KInO₂ (space group #194); PBE0; volume 14.5 Å³/atom
Rb3K3Hg3Te2Se (space group Imm2), at 1 GPa; DFT (PBEsol); volume 32.9 Å³/atom